compound & symmetry & method & remark & direct absorption onset at α = 1 μm⁻¹ [eV] & calculated optical absorption onset relative to Eg [eV] & direct absorption onset at α = 10 μm⁻¹ [eV] & direct absorption coefficient at 589 nm [per μm] & limiting efficiency of a 0.5-micrometre-thick solar cell based on the direct absorption spectrum [%] \\
\hline
triclinic C8H13Cl2N5O4Zn & P-1, No. 2 & r²SCAN+rVV10 shifted to the HSE06 gap & - & 4.38 & 0.05 & 4.47 & 0.00 & 0.0 \\
Cs2ReH9 & P-62m & r²SCAN shifted to the HSE06 gap & - & 6.09 & 0.18 & 6.29 & 0.00 & 0.0 \\
triclinic C8H3ClO3 & P-1, No. 2 & r²SCAN+rVV10 shifted to the HSE06 gap & - & 3.71 & 0.08 & 3.88 & 0.00 & 0.5 \\
Na2BaS2 & P-3m1 & r²SCAN+rVV10 shifted to the HSE06 gap & - & 4.09 & 0.02 & 4.29 & 0.00 & 0.0 \\
orthorhombic PbUO4 & Pbcm, No. 57 & r²SCAN shifted to the HSE06 gap + spin-orbit coupling & - & 3.38 & 0.55 & 4.19 & 0.00 & 2.2 \\
Tl3(CO3)F & P63/m & r²SCAN shifted to the HSE06 gap & - & 4.00 & 0.43 & 4.23 & 0.00 & 0.0 \\
RbLiMgBr4 & P21/m & r²SCAN+rVV10 shifted to the HSE06 gap & - & 5.35 & 0.22 & 6.39 & 0.00 & 0.0 \\
monoclinic CaFe2Cl8 & C2/c, No. 15 & r²SCAN+U+rVV10 shifted to the HSE06 gap & - & 3.68 & 0.06 & 3.82 & 0.00 & 0.6 \\
tetragonal TiGeVO6 & P42nm, No. 102 & r²SCAN+U shifted to the HSE06 gap & - & 3.19 & 0.15 & 4.13 & 0.00 & 2.3 \\
K2LiBS3 & C2 & r²SCAN shifted to the HSE06 gap & - & 4.37 & 0.28 & 4.72 & 0.00 & 0.0 \\
tetragonal LiDy2CuO2Se2 & P-4m2, No. 115 & r²SCAN shifted to the HSE06 gap & 4f levels left out & 2.99 & 0.05 & 3.92 & 0.00 & 4.6 \\
tetragonal Ba2PoF2 & I4/mmm, No. 139 & r²SCAN+rVV10 shifted to the HSE06 gap & - & 2.92 & 0.09 & 3.51 & 0.00 & 5.2 \\